Simulation summary

Calculations on Ge substituting for Al in In2AlP2As (P3m1) (1 in 4) with PBE (remark: doubtful: the moment doesn't fit the electron count, so bands are partly filled on this k-mesh) yield a calculated energy gap between occupied and unoccupied states of 0.000 eV. With PBE+D3(BJ), we obtain for sulfur-site chlorine (site 3 of 3) in titanium trisulphide (P21/m) (biaxial ε_∥ = +0.75% on (001), 16.7% Cl) a calculated energy gap between occupied and unoccupied states of 0.000 eV. With PBEsol, we obtain for oxygen-site fluorine in antiperovskite Ca3OPb (Pm-3m) (1 out of 7) a calculated energy gap between occupied and unoccupied states of 0.000 eV. With PBE+D3(BJ), we obtain for neutral antisite antimony on the indium sublattice in Al2InSb3 (P3m1) (24-atom supercell) a calculated energy gap between occupied and unoccupied states of 0.071 eV. With PBEsol, we obtain for germanium-site indium (site 2 of 2) in a sheet of AsGeSe (1 out of 8) (remark: doubtful) a calculated energy gap between occupied and unoccupied states of 0.056 eV. As measured, Mg3Sb2 (P-3m1) has a band gap of 0.82 eV (hexagonal). With PBEsol, we obtain for Mg3Sb2 (P-3m1) a calculated energy gap between occupied and unoccupied states of 0.180 eV and a calculated width of the largest electronic gap close to E_F of 0.215 eV. Calculations on gallium-site germanium in thallium gallium ditelluride (I4/mcm) (1 out of 8) with PBEsol yield a calculated energy gap between occupied and unoccupied states of 0.000 eV. With GFN1-xTB (tight binding), we obtain for a neutral vacancy on the tin sublattice in Ge6SiSn (P3m1) (32-atom supercell) a calculated energy gap between occupied and unoccupied states of 0.000 eV.